compound & symmetry & theory & formation energy [eV/atom] \\
\hline
As$_{7}$Bi$_{24}$NbS$_{48}$ & #1 & r2SCAN+rVV10 & -0.36 \\
AgAs$_{8}$O$_{32}$Sr$_{3}$Zr$_{4}$ & #1 & r2SCANh & -2.21 \\
orthorhombic CrErO$_{3}$ & - & r2SCAN+U+rVV10 & -3.30 \\
F$_{6}$IrMg & #148 & r2SCAN meta-GGA & -2.48 \\